compound  symmetry  case  functional  remark  result
La₃In₂Ge  P-3m1  -  MACE-MPA-0 (machine-learned potential)  -  volume per atom 29 Å³ per atom
Si₄GeC₃  P-43m  -0.8% biaxial strain parallel to (001)  HSE  -  average DOS within approximately ±0.2 eV of the Fermi level 0.061 states/eV per atom; strain-induced change in total energy 1.717 meV/atom; mean in-plane stress σ_∥ (positive = tensile) -2.735 GPa
HfFe₅  Cmmm  -  PBEsol+DMFT  -  largest paramagnetic-state d-shell local moment at long times 2.040 μ_B; maximum instantaneous local moment of a d shell 2.479 μ_B
BeCN2  I-4m2  at 5 GPa  evGW0@PBEsol  -  calculated minimum direct band gap 6.455 eV
RbCrSe₂  R3m  -  r²SCAN  -  calculated band gap 1.3 eV
MoPt₂  Immm  -3% [010] uniaxial strain  GGA-PBEsol  -  average DOS within approximately ±0.2 eV of the Fermi level 0.598 states/eV per atom; ⟨v_F⟩ 5.237 10⁵ m/s; strain-induced change in total energy 11.72 meV/atom; tension-positive uniaxial stress -8.279 GPa
MgNb2Ti  P4/mmm  -  r²SCAN  doubtful  average DOS within approximately ±0.2 eV of the Fermi level 0.951 states/eV per atom; ⟨v_F⟩ 2.845 10⁵ m/s
LiAl₂TaO₆  Pnnm  -  r²SCAN  -  average electron effective mass 1.60 mₑ